DFT results

When Mg3WO6 (R-3) is calculated with r2SCAN+rVV10, the mass per unit volume is 5.44 g/cm3, the formation energy with respect to competing phases is 39 meV atom⁻¹ and the cohesive energy of the solid is 5.88 eV/atom.